{"formula": "Mo3Ge2Sn", "sg": "P3m1", "xc": "PBEsol", "magnetic moment [μB per atom]": 0.12}
{"formula": "MoNiCuAl", "sg": "F-43m", "xc": "AM05+SOC", "magnetic moment [μB per atom]": 0.15}
{"formula": "CrLiBr4", "sg": "I-4", "xc": "AM05", "magnetic moment [μB per atom]": 0.00}
{"formula": "VMg5O6", "sg": "C2/m", "xc": "PBEsol", "magnetic moment [μB per atom]": 0.25}